Relaxed structures from a DFT study of the reaction HCOOH* → COOH* + H* on Ru(10-15) precovered with 0.6 cymene per nm²

They can include metastable forms and reference structures, such as a clean host or a free molecule. Learned potentials proposed many of the starting structures, and made any amorphous part.

A slab (C10H14Ru100), relaxed in rev-vdW-DF2 with the first 50 atoms held:
124
Lattice="14.2115 0 0 -6.4626 11.9131 0 0 0 25" pbc="T T F"
Ru 7.378 0.919 6
Ru 6.086 3.302 6
Ru 4.793 5.684 6
Ru 3.501 8.067 6
Ru 2.208 10.449 6
Ru 0.273 0.148 6.134
Ru -1.02 2.53 6.134
Ru -2.312 4.913 6.134
Ru -3.605 7.296 6.134
Ru -4.897 9.678 6.134
Ru 4.793 1.058 6.804
Ru 3.501 3.441 6.804
Ru 2.208 5.824 6.804
Ru 0.916 8.206 6.804
Ru -0.377 10.589 6.804
Ru 11.899 0.288 6.937
Ru 10.607 2.67 6.937
Ru 9.314 5.053 6.937
Ru 8.022 7.435 6.937
Ru 6.729 9.818 6.937
Ru 2.208 1.198 7.607
Ru 0.916 3.581 7.607
Ru -0.377 5.963 7.607
Ru -1.669 8.346 7.607
Ru -2.962 10.728 7.607
Ru 9.314 0.427 7.741
Ru 8.022 2.81 7.741
Ru 6.729 5.192 7.741
Ru 5.437 7.575 7.741
Ru 4.144 9.958 7.741
Ru -0.377 1.338 8.41
Ru -1.669 3.72 8.41
Ru -2.962 6.103 8.41
Ru -4.254 8.485 8.41
Ru -5.547 10.868 8.41
Ru 6.729 0.567 8.544
Ru 5.437 2.949 8.544
Ru 4.144 5.332 8.544
Ru 2.852 7.714 8.544
Ru 1.559 10.097 8.544
Ru 11.25 1.477 9.214
Ru 9.957 3.86 9.214
Ru 8.665 6.242 9.214
Ru 7.372 8.625 9.214
Ru 6.08 11.008 9.214
Ru 4.144 0.706 9.348
Ru 2.852 3.089 9.348
Ru 1.559 5.471 9.348
Ru 0.267 7.854 9.348
Ru -1.026 10.237 9.348
Ru 8.675 1.623 10.013
Ru 7.382 4.002 10.013
Ru 6.087 6.384 10.01
Ru 4.79 8.768 10.005
Ru 3.501 11.155 10.012
Ru 1.569 0.846 10.122
Ru 0.279 3.233 10.121
Ru -1.014 5.618 10.111
Ru -2.308 8 10.123
Ru -3.602 10.379 10.123
Ru 6.079 1.759 10.797
Ru 4.787 4.143 10.798
Ru 3.495 6.525 10.797
Ru 2.202 8.905 10.798
Ru 0.912 11.288 10.797
Ru 11.876 3.362 10.937
Ru 10.592 5.745 10.939
Ru 9.3 8.132 10.946
Ru 8.016 10.52 10.933
Ru 13.173 0.968 10.952
Ru 3.474 1.893 11.65
Ru 2.186 4.275 11.647
Ru -0.399 9.034 11.649
Ru -1.698 11.413 11.648
Ru 10.588 1.118 11.738
Ru 9.292 3.499 11.745
Ru 7.999 5.882 11.721
Ru 0.894 6.653 11.651
Ru 6.699 8.247 11.71
Ru 5.403 10.656 11.716
Ru 0.867 2.049 12.322
Ru -0.421 4.41 12.326
Ru -1.706 6.778 12.332
Ru -2.987 9.149 12.332
Ru -4.24 11.582 12.33
Ru 7.967 1.241 12.474
Ru 6.675 3.625 12.474
Ru 5.385 6.009 12.475
Ru 4.089 8.387 12.473
Ru 2.8 10.771 12.473
Ru 12.583 2.246 13.084
Ru 11.3 4.573 13.085
Ru 10.02 6.953 13.11
Ru 8.699 9.339 13.133
Ru 5.485 1.432 13.236
Ru 4.194 3.813 13.236
Ru 2.905 6.199 13.237
Ru 1.608 8.586 13.237
Ru 0.309 10.966 13.234
Ru 7.417 11.755 13.17
H 8.836 6.23 14.566
H 5.915 9.251 14.796
C 6.826 9.842 14.931
C -5.112 11.377 15.039
H 2.268 0.066 15.056
C 8.051 9.13 15.191
C -4.972 9.939 15.167
C 6.681 11.247 15.16
C 0.112 0.14 15.296
H 10.09 7.319 15.432
H 5.69 11.655 15.373
H 0.912 2.14 15.495
C 9.105 6.81 15.502
H 7.021 7.3 15.483
H -4.005 9.55 15.492
H -0.86 2.043 15.659
C 7.957 7.763 15.848
C 0.089 1.522 15.884
H 9.227 6.013 16.252
H 0.186 1.471 16.984
C 7.841 7.951 17.371
H 7.007 8.623 17.62
H 8.765 8.388 17.781
H 7.665 6.986 17.869
